[HSE06] HfEr2S5 (Pnma), magnesium on the erbium site (Mg_Er) (remark: further charges may be stable; 4f levels left out): transition level above valence band (0/-1) = 0.02 eV, transition level below conduction band (0/-1) = 2.05 eV
[HSE06] hafnon (hafnium silicate), defect pair of boron on the silicon site and boron on the silicon site (B_Si–B_Si): binding energy (positive if they attract) (Fermi level at mid-gap) = -0.15 eV, binding energy (positive if they attract) (Fermi level at the conduction band's bottom) = -0.15 eV
[r²SCAN with HSE06 band edges] SnBi12O20 (I23), tin antisite on the bismuth site (Sn_Bi): emission width at 300 K (hole capture at charge -1) = 0.56 eV
[RPA+ on r²SCAN's orbitals] RbBr, Rb migration by the vacancy mechanism, rock-salt, charge -1: migration barrier (one hop, over the shortest distance, 4.90 Å) = 0.67 eV
[r²SCAN with HSE06 band edges] 4H-silicon carbide, boron on the carbon site (B_C), 2a site (0, 0, 0.19), most favorable growth conditions for the defect: formation energy with Fermi level in mid gap = 1.32 eV
[r2SCAN] Ga2ZnCo3 (001) surface (P4/mmm), Zn termination above Co: work function = 3.65 eV
[r²SCAN with HSE06 band edges] delafossite CuLaO2, vacancy on the oxygen sublattice (V_O) (remark: further charges may be stable): zero phonon line (electron capture at charge +1) = 1.96 eV, relaxation energy (electron capture at charge +1) = 0.79 eV, mean phonon energy (electron capture at charge +1) = 29 meV, classical barrier to nonradiative capture (electron capture at charge +1) = 0.44 eV, emission peak if radiative (electron capture at charge +1) = 1.17 eV, emission width at 300 K (electron capture at charge +1) = 0.50 eV
[r²SCAN+U] Fe2MgCu3O8 (R-3m), neutral vacancy on the copper sublattice (V_Cu), copper chemical potential at its upper limit: unrelaxed formation energy = 3.92 eV, change of net moment = -1 μB
[r²SCAN+rVV10] V2CAs2 (R-3m): layer thickness between outermost nuclei = 6.05 Å, layer strain when freed = 0.0 %, layer spacing in the crystal = 9.66 Å, shortest contact between layers = 3.99 Å
[r²SCAN+rVV10] SnNa8Sb4 (Fd-3m), neutral vacancy on the sodium sublattice (V_Na), Na-rich chemical potential, lattice site 16c, frac. coords. [0, 0, 0]: unrelaxed formation energy = 1.75 eV
[HSE06] OsGa3 (P42/mnm), Ge on Ga's site, site 8j at 0.35 0.35 0.27: transition level above valence band (+1/0) = 1.14 eV, transition level below conduction band (+1/0) = 0.01 eV
[r2SCAN] Nb3B4 (001) surface (Immm), Nb termination above B: work function = 3.93 eV [measured: Nb3B4 (Immm): work function = 3.89 eV (298 K)]